Simulation summary

SrAg(CO3)2 [C2/c] / DFT (r2SCAN) / Bader volume averaged over Ag sites 18.6 Å3 / Bader volume averaged over Sr sites 17.0 Å3 / Bader volume averaged over C sites 3.3 Å3 / Bader volume averaged over O sites 15.5 Å3
Ba5Bi3 [P6_3/mcm] / r2SCAN+rVV10 / Bader volume averaged over Ba sites 33.9 Å3 / Bader volume averaged over Bi sites 58.1 Å3
ErPt [Pnma] / DFT (r2SCAN) / Bader volume averaged over Er sites 15.4 Å3 / Bader volume averaged over Pt sites 27.0 Å3
cadmium oxide [Pm-3n] / DFT (r2SCAN) / Bader volume averaged over Cd sites 20.1 Å3 / Bader volume averaged over O sites 16.9 Å3
WFe4Al [F-43m] / DFT (r2SCAN) / Bader volume averaged over W sites 18.5 Å3 / Bader volume averaged over Fe sites 12.2 Å3 / Bader volume averaged over Al sites 8.6 Å3
La2AlSi2 [P4/mbm] / DFT (r2SCAN) / Bader volume averaged over La sites 23.1 Å3 / Bader volume averaged over Al sites 20.8 Å3 / Bader volume averaged over Si sites 25.8 Å3
PbSn2GeBr8 [P2/m] / r2SCAN+rVV10 / Bader volume averaged over Pb sites 25.5 Å3 / Bader volume averaged over Sn sites 23.4 Å3 / Bader volume averaged over Ge sites 17.8 Å3 / Bader volume averaged over Br sites 38.4 Å3
Y3Zn3Ga8 [Immm] / DFT (r2SCAN) / Bader volume averaged over Y sites 16.3 Å3 / Bader volume averaged over Zn sites 16.6 Å3 / Bader volume averaged over Ga sites 19.5 Å3
Mg3Cu2Zn [P4/mmm] / DFT (r2SCAN) / Bader volume averaged over Mg sites 6.0 Å3 / Bader volume averaged over Cu sites 25.2 Å3 / Bader volume averaged over Zn sites 26.7 Å3
CeHfGe2O8 [I-4m2] / DFT (r2SCAN) / Bader volume averaged over Ce sites 14.3 Å3 / Bader volume averaged over Hf sites 9.8 Å3 / Bader volume averaged over Ge sites 8.0 Å3 / Bader volume averaged over O sites 13.8 Å3
La2Pd4SnSi3 [P-4m2] / DFT (r2SCAN) / Bader volume averaged over La sites 21.2 Å3 / Bader volume averaged over Pd sites 20.5 Å3 / Bader volume averaged over Sn sites 19.9 Å3 / Bader volume averaged over Si sites 16.6 Å3
Cu4Au [I4/m] / DFT (r2SCAN) / Bader volume averaged over Cu sites 11.4 Å3 / Bader volume averaged over Au sites 18.1 Å3
Ni5Zn [P-62m] / DFT (r2SCAN) / Bader volume averaged over Ni sites 10.9 Å3 / Bader volume averaged over Zn sites 10.4 Å3
Ag7Zn5In [Imm2] / DFT (r2SCAN) / Bader volume averaged over Ag sites 18.3 Å3 / Bader volume averaged over Zn sites 13.6 Å3 / Bader volume averaged over In sites 22.3 Å3
antifluorite potassium hexabromorhenate [Fm-3m] / r2SCAN+rVV10 / Bader volume averaged over K sites 22.8 Å3 / Bader volume averaged over Re sites 14.8 Å3 / Bader volume averaged over Br sites 35.5 Å3
Ca3Rh7Ga2 [R-3m] / DFT (r2SCAN) / Bader volume averaged over Ca sites 13.0 Å3 / Bader volume averaged over Rh sites 20.2 Å3 / Bader volume averaged over Ga sites 13.2 Å3
RhPd2Pt9 [P4/mmm] / DFT (r2SCAN) / Bader volume averaged over Rh sites 13.3 Å3 / Bader volume averaged over Pd sites 13.5 Å3 / Bader volume averaged over Pt sites 15.7 Å3
NpRu2RhB2 [Cmmm] / DFT (r2SCAN) / Bader volume averaged over Np sites 18.5 Å3 / Bader volume averaged over Ru sites 14.8 Å3 / Bader volume averaged over Rh sites 15.1 Å3 / Bader volume averaged over B sites 7.6 Å3
LaYC [C2/m] / r2SCAN+rVV10 / Bader volume averaged over La sites 29.6 Å3 / Bader volume averaged over Y sites 25.2 Å3 / Bader volume averaged over C sites 20.2 Å3
C32H30Ag2N4O8 [P-1] / r2SCAN+rVV10 / Bader volume averaged over Ag sites 22.9 Å3 / Bader volume averaged over C sites 9.9 Å3 / Bader volume averaged over O sites 17.3 Å3 / Bader volume averaged over N sites 12.8 Å3 / Bader volume averaged over H sites 4.6 Å3
barium selenate [I4_1/a] / DFT (r2SCAN) / Bader volume averaged over Ba sites 24.0 Å3 / Bader volume averaged over Se sites 8.0 Å3 / Bader volume averaged over O sites 15.9 Å3
ZrNb2Co [P2_1/m] / DFT (r2SCAN) / Bader volume averaged over Zr sites 15.6 Å3 / Bader volume averaged over Nb sites 18.7 Å3 / Bader volume averaged over Co sites 16.8 Å3
Ba2Pt4AgSn3 [P-4m2] / DFT (r2SCAN) / Bader volume averaged over Ba sites 25.3 Å3 / Bader volume averaged over Pt sites 26.5 Å3 / Bader volume averaged over Ag sites 20.1 Å3 / Bader volume averaged over Sn sites 21.0 Å3
CuPd3O6 [P1] / r2SCAN+U / Bader volume averaged over Cu sites 9.9 Å3 / Bader volume averaged over Pd sites 12.2 Å3 / Bader volume averaged over O sites 11.1 Å3
LaPd9In2 [P4/mmm] / DFT (r2SCAN) / Bader volume averaged over La sites 17.8 Å3 / Bader volume averaged over Pd sites 17.2 Å3 / Bader volume averaged over In sites 14.8 Å3
Co4Zn9 [I-43m] / DFT (r2SCAN) / Bader volume averaged over Co sites 11.6 Å3 / Bader volume averaged over Zn sites 13.6 Å3
CoVS2 [Pnma] / DFT (r2SCAN) / Bader volume averaged over Co sites 12.0 Å3 / Bader volume averaged over V sites 10.2 Å3 / Bader volume averaged over S sites 19.6 Å3
Rb2CaThTe4 [P2/m] / r2SCAN+rVV10 / Bader volume averaged over Rb sites 30.0 Å3 / Bader volume averaged over Ca sites 15.1 Å3 / Bader volume averaged over Th sites 24.3 Å3 / Bader volume averaged over Te sites 52.7 Å3
RuTaO4 [I4_1md] / DFT (r2SCAN) / Bader volume averaged over Ru sites 11.5 Å3 / Bader volume averaged over Ta sites 9.1 Å3 / Bader volume averaged over O sites 11.7 Å3
La4Ni2Pd [Cc] / DFT (r2SCAN) / Bader volume averaged over La sites 25.2 Å3 / Bader volume averaged over Ni sites 24.6 Å3 / Bader volume averaged over Pd sites 29.3 Å3
SrY2Ag [P4mm] / DFT (r2SCAN) / Bader volume averaged over Sr sites 24.9 Å3 / Bader volume averaged over Y sites 33.2 Å3 / Bader volume averaged over Ag sites 36.7 Å3
AuTlSb [Pna21] / r2SCAN+rVV10 / Bader volume averaged over Au sites 25.2 Å3 / Bader volume averaged over Tl sites 26.7 Å3 / Bader volume averaged over Sb sites 26.7 Å3